{"formula": "Lu2Sn2O7", "sg": "Fd-3m", "case": "element: Lu", "xc": "a learned potential, harmonic, on a structure that the potential relaxed and DFT didn't", "lowest Γ-point optical phonon frequency from a machine-learned potential (negative if imaginary) [cm-1]": 63, "MLIP highest zone-center phonon frequency without the non-analytical correction [cm-1]": 788, "lowest phonon frequency at cell-doubling wavevectors from a machine-learning potential (negative if imaginary) [cm-1]": 64, "most negative phonon frequency (MLIP, 0 if no imaginary modes) [cm-1]": 0, "maximum phonon frequency (machine-learning potential) [cm-1]": 808, "MLIP-predicted mean phonon wavenumber [cm-1]": 355}
{"formula": "CoBe3", "sg": "I4/mmm, no. 139", "xc": "a learned potential, harmonic, on a structure that the potential relaxed and DFT didn't", "lowest Γ-point optical phonon frequency from a machine-learned potential (negative if imaginary) [cm-1]": 244, "MLIP highest zone-center phonon frequency without the non-analytical correction [cm-1]": 638, "lowest phonon frequency at cell-doubling wavevectors from a machine-learning potential (negative if imaginary) [cm-1]": -27, "most negative phonon frequency (MLIP, 0 if no imaginary modes) [cm-1]": -99, "maximum phonon frequency (machine-learning potential) [cm-1]": 685}
{"formula": "Cs2Ca3I8", "sg": "C2/m, no. 12", "xc": "a learned potential, harmonic, on a structure that the potential relaxed and DFT didn't", "lowest Γ-point optical phonon frequency from a machine-learned potential (negative if imaginary) [cm-1]": 25, "MLIP highest zone-center phonon frequency without the non-analytical correction [cm-1]": 208, "lowest phonon frequency at cell-doubling wavevectors from a machine-learning potential (negative if imaginary) [cm-1]": 10, "most negative phonon frequency (MLIP, 0 if no imaginary modes) [cm-1]": 0, "maximum phonon frequency (machine-learning potential) [cm-1]": 225, "MLIP-predicted mean phonon wavenumber [cm-1]": 86}
{"formula": "full-Heusler Fe2TiSi", "xc": "a learned potential, harmonic, on a structure that the potential relaxed and DFT didn't", "lowest Γ-point optical phonon frequency from a machine-learned potential (negative if imaginary) [cm-1]": 308, "MLIP highest zone-center phonon frequency without the non-analytical correction [cm-1]": 345, "lowest phonon frequency at cell-doubling wavevectors from a machine-learning potential (negative if imaginary) [cm-1]": 196, "most negative phonon frequency (MLIP, 0 if no imaginary modes) [cm-1]": 0, "maximum phonon frequency (machine-learning potential) [cm-1]": 451, "MLIP-predicted mean phonon wavenumber [cm-1]": 288}